First-principles data

r²SCAN+rVV10 with HSE06 band edges gives the cubic cadmium sulfide (110)/orthorhombic Ba<sub>2</sub>PdF<sub>6</sub>(100) interface a VBO (CdS relative to Ba<sub>2</sub>PdF<sub>6</sub>) of 1.93 eV and a CBO (CdS relative to Ba<sub>2</sub>PdF<sub>6</sub>) of 0.01 eV.
r²SCAN+rVV10 with HSE06 band edges gives the rhombohedral nickel titanate (0001)/zinc-blende zinc telluride (111)B interface a VBO (NiTiO<sub>3</sub> relative to ZnTe) of -1.83 eV and a CBO (NiTiO<sub>3</sub> relative to ZnTe) of 0.30 eV.
r²SCAN+rVV10 with HSE06 band edges predicts that Cmc21 SrBi2Ta2O9(100) on P42/nmc HfO2(001) has a VBO (SrBi<sub>2</sub>Ta<sub>2</sub>O<sub>9</sub> relative to HfO<sub>2</sub>) of 0.40 eV and a CBO (SrBi<sub>2</sub>Ta<sub>2</sub>O<sub>9</sub> relative to HfO<sub>2</sub>) of -2.17 eV.
r²SCAN+rVV10 gives the cubic cadmium selenide (110)/cubic gallium antimonide (110) interface a VBO (CdSe relative to GaSb) of -1.33 eV.
r²SCAN+rVV10 with HSE06 band edges predicts that the tetragonal niobium dioxide (100)/cubic lead selenide (110) interface has a VBO (NbO<sub>2</sub> relative to PbSe) of -0.61 eV.
r²SCAN+rVV10 with HSE06 band edges gives Fm-3m PbS(100) on Pnma Sb2Se3(100) a VBO (PbS relative to Sb<sub>2</sub>Se<sub>3</sub>) of 1.04 eV.
r²SCAN+rVV10 with HSE06 band edges predicts that the tetragonal neodymium oxybromide (001)/trigonal selenium(10-10) interface (remark: 4f levels left out) has a VBO (NdOBr relative to Se) of -2.29 eV and a CBO (NdOBr relative to Se) of 1.63 eV.
r²SCAN+rVV10 with HSE06 band edges predicts that the rhombohedral calcium hexafluoroplatinate (01-12)/orthorhombic magnesium germanium nitride (010) interface has a VBO (CaPtF<sub>6</sub> relative to MgGeN<sub>2</sub>) of -1.98 eV and a CBO (CaPtF<sub>6</sub> relative to MgGeN<sub>2</sub>) of -1.50 eV.